Calculated properties

* CH3 on the (321) surface of molybdenum precovered with 6.3 iodine atoms per nm², lateral cell area: 1.11 nm²: rev-vdW-DF2 shortest C–Mo bond length between adsorbate and surface 2.30 angstrom, shortest H–Mo bond length between adsorbate and surface 2.14 angstrom, longest C-H bond length in the adsorbate 1.13 angstrom